Computed values

## ordered Sr0.5Ca1.5SnO4 in #6
vdW-DF3-opt1 results
enthalpy of mixing ΔH_mix from the Pbam end members Ca2SnO4 and Sr2SnO4: 6.531 meV atom⁻¹